compound, symmetry, system, method, result
Tl2PdCl3Br, Amm2, +0.8% uniaxial strain along [001], DSH+SOC, calculated band gap Eg 3.3 eV
As2 Ba4 Br1 I1, R-3m, -, PBEsol, lowest optical phonon frequency at Γ (imaginary shown as negative) 30.21 1/cm
Al1 Ti3 Zn2, P4/mmm, -, PBEsol+SOC, calculated band gap Eg 0.0 eV
In1 Pt1, P63/mmc, -, r2SCAN, phonon contribution to the basal-plane electrical resistivity at 300 K 4.614 uOhm cm; phonon-induced electrical resistivity in the c direction at 300 K 9.832 uOhm cm; λ 0.228; electron mean free path at 300 K 24.27 nm